formula; system; functional; remark; result
rupture of the Si–O bond of SiF3-OSi(OH)3 (a molecular model of SiO2) by H2PO4⁻-assisted water attack in aqueous medium; etchant conc. 1 M, 3 added explicit waters, 2nd alternate to the lowest path located, associative type; ωB97M-V/C-PCM//B3LYP-D4; "this method missed its lab check; the vibrations don't confirm a saddle"; ΔG‡ at 25 °C (maximum rise in G from the reactants or any prior minimum) 60.3 kJ mol⁻¹
the reaction CH3C(O)O* → CH2C(O)O* + H* on Cu(111); -; rev-vdW-DF2; not checked against measurements; reaction energy E_rxn, non-interacting separate adsorbates 1.18 eV
free pair of neutral rubidium and indium atoms; unrestricted formalism, lowest electronic state obtained; scalar-relativistic PBE0; unlike r2SCAN's; number of spin-up minus spin-down electrons with the atoms 0.5 Å apart 2
gaseous AlH2(tBu); name: (tert-butyl)dihydridoaluminium; ωB97M-V//ωB97X-D3(BJ); -; "VIE 9.00 eV; adiabatic ionization potential 8.05 eV"